DFT results

CH2CH2OH on the hfac-covered Ir(111) surface (1.9 hfac nm⁻²), 1.61 nm² cell, hfac: hexafluoroacetylacetonate by r2SCAN+rVV10//rev-vdW-DF2 (remark: the same calculation in rev-vdW-DF2 missed its lab check on clean surfaces) => formation energy referenced to gas-phase CH4, H2O and H2 0.82 eV